DFT results

In at the symmetric Σ7 [-111] tilt grain boundary on the (321) plane in bcc Mo (solute swapped for a Mo atom 1.8 Å from the plane of the boundary, one per 0.93 nm² of boundary area) was studied in r²SCAN (remark: this method missed its lab check), where its energy of the segregated solute minus that of the solute on a substitutional site in bulk Mo equals -0.23 eV. Sc at the coincidence boundary between Mo (110) and TiN (001) (interfacial solute density of one atom per 0.84 nm², 12:10 surface cells in coincidence at 26.2°, TiN side strained by -1.9% and -4.1%) was studied in PBEsol (remark: not checked against measurements; an idealized interface, with no sites tried inside the TiN), where its min E_seg vs. substitutional solute in bulk Mo (E_seg < 0: segregation favored) equals -0.79 eV.